Computed values

According to r2SCAN meta-GGA, ordered ZnS₀.₅Se₀.₅ (P3m1, no. 156) has a lowest optical phonon at the zone centre (negative if imaginary) of 62.73 cm⁻¹.
According to Stillinger-Weber (force field), ordered Cd₀.₇₅Zn₀.₂₅Te (P4̄3m, no. 215) has a lowest optical phonon at the zone centre (negative if imaginary) of 75.93 cm⁻¹.
According to DFT (PBE), ordered AgCl₀.₅Br₀.₅ (R3̄m, no. 166) ((0001) biaxial strain, ε = -3%) has a lowest optical phonon at the zone centre (negative if imaginary) of 17.37 cm⁻¹.
According to PET-MAD-S 1.6 (machine-learned potential), GaAlSb2 (R3m) (+1% biaxial strain in the (0001) plane) has a lowest optical phonon at the zone centre (negative if imaginary) of 45.67 cm⁻¹.